Simulation summary

Formula & Symmetry & Case & Method & Result \\
\hline
MnCo2Sn & Fm-3m & +3% biaxial strain in the (001) plane & PET-OMat-S (machine-learned potential) & lowest optical phonon at the zone centre (negative if imaginary) 181.9 cm⁻¹ \\
ZnGe$_{4}$O$_{9}$ & #5 & - & HSE & lowest optical phonon at the zone centre (negative if imaginary) -92.27 cm⁻¹ \\
CuLuO$_{2}$ & #194 & - & r²SCAN+D3(BJ)-ATM & lowest optical phonon at the zone centre (negative if imaginary) 28.29 cm⁻¹; mean electronic relative permittivity 4.814; long-wavelength refractive index (mean over directions) 2.194; birefringence (extraordinary less ordinary index) -0.178 \\
ZnMn$_{3}$C & #221 & (110)-plane biaxial strain: -2.4% & MACE-MPA-0 (machine-learned potential) & lowest optical phonon at the zone centre (negative if imaginary) 121.8 cm⁻¹ \\
CsNa2Bi & Pmmn & -1.5% uniaxial strain along [010] & HSE & lowest optical phonon at the zone centre (negative if imaginary) 37.22 cm⁻¹ \\
Zn$_{2}$Cd$_{2}$TeS$_{3}$ & #8 & - & r²SCAN & lowest optical phonon at the zone centre (negative if imaginary) 36.79 cm⁻¹ \\
TaTi$_{4}$C$_{4}$ & #87 & - & MACE-MPA-0 (machine-learned potential) & lowest optical phonon at the zone centre (negative if imaginary) 132.0 cm⁻¹ \\
alpha-SrSiO3 & C2/c & +1.6% biaxial strain in the (100) plane & rigid-ion Morse (force field) & lowest optical phonon at the zone centre (negative if imaginary) 60.79 cm⁻¹ \\
InKS & #11 & (001)-plane biaxial strain: +1% & r²SCAN & lowest optical phonon at the zone centre (negative if imaginary) 50.71 cm⁻¹; mean electronic relative permittivity 5.790; long-wavelength refractive index (mean over directions) 2.406 \\
Cu3Au-type InPt$_{3}$ & - & uniaxially strained by +3.6% along [001] & GGA-PBEsol & lowest optical phonon at the zone centre (negative if imaginary) 93.13 cm⁻¹ \\
RuCaO$_{4}$ & #88 & (001)-plane biaxial strain: +1% & MACE-MPA-0 (machine-learned potential) & lowest optical phonon at the zone centre (negative if imaginary) 80.67 cm⁻¹ \\
ZnCd$_{3}$S$_{2}$Se$_{2}$ & #160 & - & Stillinger-Weber (force field) & lowest optical phonon at the zone centre (negative if imaginary) 56.66 cm⁻¹ \\